Simulation summary

PBEsol on HSE06 geometries gives Ir on Ga's site in wurtzite GaN (P63mc) (charge +1, spin 1/2, about Cs symmetry, nucleus: Ga with 4 N at 1.93 to 1.99 Å, 3.13 Å from the atom with the most spin, mean of 2 alike) (remark: the isotropic part lacks core polarization) an A_iso(⁶⁹Ga) of -11.4 MHz and a ⁶⁹Ga anisotropic hyperfine parameter b (A∥ = a + 2b) of 0.88 MHz.

r2SCAN+rVV10 predicts that a surface N atom (bonded to 2 H and Si, and to Cl of the adsorbate; donating an H bond to N; level with the adsorbate-free surface's top heavy atom) beside intact adsorbed ClF3 on Si(100)-(2×1) with one NH2 and one H coadsorbed on each dimer in a non-alternating arrangement along the row (coverage 0.85 × 10¹⁴ cm⁻²) (remark: at best metastable, as a reacted form is lower) has a shortest N–H bond length of 1.02 angstrom, a longest N–H bond length of 1.03 angstrom, a r(N-Si) of 1.83 angstrom, a nitrogen–chlorine bond distance to the adsorbate of 2.05 angstrom and a H···N hydrogen-bond length (as donor) of 2.10 angstrom.

PBEsol ΔSCF on r2SCAN+rVV10 geometries gives a surface Sn atom (bonded to 5 O, and to O of the adsorbate; 1.5 Å below the adsorbate-free surface's top heavy atom; one of 2 alike) beside reacted acetic acid (split into C2H3O2 (on Sn) and H (on O)) on bare (110) surface of rutile SnO2 (coverage 0.78 × 10¹⁴ cm⁻²) (remark: its lab check passed, but had no case like this; its calibration, in a metal, may not carry over; other products may be lower) a Sn 3d5/2 core ionization energy (relative to the vacuum level of the surface with no adsorbate, calibrated using one experimental peak) of 492.92 eV.

RPBE//rev-vdW-DF2 gives atomic Cl adsorbed on Ru/Si-terminated CsCl-type RuSi(110) precovered with 16.5 Ru per nm² (slab cell with a surface area of 0.97 nm²) (remark: the same calculation in rev-vdW-DF2 missed its lab check on clean surfaces; the surface itself rearranges; the program warned about an electronic state) an adsorption energy (negative values indicate binding) of -3.64 eV and an adsorption energy penalty vs. the clean surface (positive = weaker binding) of -1.12 eV.

r2SCAN gives an O atom (neighbours Ga at 1.88 Å (which has 4 O), In at 2.22 Å (5 O), In at 2.26 Å (5 O); 3.93 Å from the defect) at an O vacancy holding one H (charge +1; as H on metal; the missing O was bonded to 4 In; nearest metals In at 2.0 Å, In at 2.3 Å, In at 2.4 Å, In at 2.5 Å and In at 3.3 Å) in a-InGaO (In:Ga = 2:1) (remark: such values missed their lab check; a learned potential made the glass; includes a lasting rearrangement of the glass) a ¹⁷O NMR quadrupolar coupling parameter C_Q of 4.85 MHz and a quadrupolar asymmetry parameter η_Q of 0.53.

TASK predicts that interstitial potassium near the interface of SiO2 on Si3N4 (2.6 Å into the amorphous SiO2 from interface 2, bonded to 7 O at charge +1) (remark: one site in one model; shallow levels aren't counted) has an only stable charge state within the gap of amorphous Si3N4 of 1 e.

ωB97X-D3(BJ) predicts that the RhCl3 + Ga(CH3)3 → Rh(CH3)Cl2 + Ga(CH3)2Cl ligand-exchange transition state in the gas phase (reaction step 2 of 2 on the singlet potential energy surface) has an absolute value of the imaginary frequency of 73 1/cm, a Rh···Ga separation in the additional bonding contact between the reactants of 2.61 angstrom, a Rh-Ga MBO (additional reactant–reactant bond) of 0.22 and a Hirshfeld group charge Q of the atoms originating from the first reactant of -0.13 e.

harmonic transition-state theory on rev-vdW-DF2 gives the reaction AlH2F* → AlH2* + F* on Al-terminated NiAl(100) (remark: this method missed its lab check on barriers) a 200 °C forward rate constant, log10(k/s⁻¹) of 8.4, a 300 °C forward rate constant, log10(k/s⁻¹) of 9.0, a 400 °C forward rate constant, log10(k/s⁻¹) of 9.5, a log₁₀(k_−1/s⁻¹), reverse step, per site with θ = 1 for each reacting adsorbate, T = 300 °C of 7.5 and a log10 of the reactive uptake coefficient per gas-surface collision at T = 300 °C of 0.0.